Compound	Space group	Theory	Remark	Result
Ru-Pd compound RuPd	P4/nmm, tetragonal	r2SCAN	-	rigidity modulus 117 GPa; tensile modulus 300 GPa; Poisson's ratio 0.29; mass density 12.1 g/cm^3; B 236 GPa; Ranganathan–Ostoja-Starzewski anisotropy index 0.40
Sm3NS3	Pnma	r2SCAN	-	electric field gradient Vzz at N 1.01 ×10²¹ V/m²; asymmetry parameter η of the N EFG tensor 0.62; absolute value of eQV_zz/h at the nitrogen nucleus 0.501 MHz; position of the highest-frequency peak in the nitrogen NQR spectrum 0.454 MHz
C₁₂H₁₂BiCl₃N₂	P-1, triclinic	r2SCAN+rVV10	-	computed lowest direct energy gap with spin–orbit effects 3.29 eV
MgAlB14	Imma	r2SCAN	-	interband part of Im ε(ω) at a photon energy of 0.5 eV 11; interband part of Im ε(ω) at a photon energy of 0.75 eV 5.8; interband part of Im ε(ω) at a photon energy of 1 eV 5.0; interband part of Im ε(ω) at a photon energy of 1.25 eV 4.8; interband part of Im ε(ω) at a photon energy of 1.5 eV 3.4; interband part of Im ε(ω) at a photon energy of 2 eV 2.4
barium lead gallium oxide BaPbGa₄O₈	Imm2, orthorhombic	r2SCAN shifted to the HSE06 gap	-	lowest photon energy with direct absorption coefficient α_dir ≥ 1 μm⁻¹ 4.94 eV; computed energy difference ΔE (absorption onset minus band gap) 0.19 eV; lowest photon energy with direct absorption coefficient α_dir ≥ 10 μm⁻¹ 4.97 eV; direct absorption coefficient at 589 nm 0.00 per μm; maximum theoretical PV efficiency for a 0.5-micrometer-thick absorber (direct absorption only) 0.0 %
strontium lead selenide SrPb₄Se₅	Immm, orthorhombic	r2SCAN shifted to the HSE06 gap+SOC	-	computed energy difference ΔE (absorption onset minus band gap) 0.11 eV; lowest photon energy with direct absorption coefficient α_dir ≥ 10 μm⁻¹ 1.58 eV; direct absorption coefficient at 589 nm 37 per μm; maximum theoretical PV efficiency for a 0.5-micrometer-thick absorber (direct absorption only) 21.2 %
hafnium zinc nitride Hf₃ZnN	Cmcm, orthorhombic	r2SCAN	-	interband part of Im ε(ω) at a photon energy of 0.5 eV 30; interband part of Im ε(ω) at a photon energy of 0.75 eV 18; interband part of Im ε(ω) at a photon energy of 1 eV 19; interband part of Im ε(ω) at a photon energy of 1.25 eV 18; interband part of Im ε(ω) at a photon energy of 1.5 eV 15; interband part of Im ε(ω) at a photon energy of 2 eV 18
monochlorogermane (GeH₃Cl)	Cmc2₁, orthorhombic	r2SCAN+rVV10	-	electron density-of-states effective mass 0.89 m_e; effective DOS Nc (T = 300 K) 2.1e+19 cm⁻³; ΔE to next CB 1.36 eV; hole eff. mass 1.5 m_e; hole DOS mass mdh 2.4 m_e; effective DOS Nv (T = 300 K) 9.4e+19 cm⁻³
ZrCd	P4/nmm	r2SCAN	-	electric field gradient Vzz at Zr 0.58 ×10²¹ V/m²; asymmetry parameter η of the Zr EFG tensor 0.00; absolute value of eQV_zz/h at the zirconium nucleus 2.47 MHz; position of the highest-frequency peak in the zirconium NQR spectrum 0.742 MHz; electric field gradient Vzz at Cd -2.80 ×10²¹ V/m²; asymmetry parameter η of the Cd EFG tensor 0.00
magnesium mercury tin arsenide MgHgSn₂As₄	I-4, tetragonal	r2SCAN+rVV10	-	K/G 2.30; longitudinal elastic wave velocity (vl) 3.95 km/s; shear sound velocity 2.07 km/s; Debye sound velocity vD 2.32 km/s; θ_Debye 228 K; minimum lattice thermal conductivity 0.49 W/(m·K)
SrSc4Pd5	P4/mmm	r2SCAN	-	density of electronic states at εF 0.54 per eV per atom
Ca-Rh-Ir-Ga compound CaRhIrGa₂	P4/nmm, tetragonal	r2SCAN	metallic, and in good metals electrons carry most of the heat	K/G 3.96; longitudinal elastic wave velocity (vl) 4.38 km/s; shear sound velocity 1.90 km/s; Debye sound velocity vD 2.15 km/s; θ_Debye 244 K; minimum lattice thermal conductivity 0.66 W/(m·K)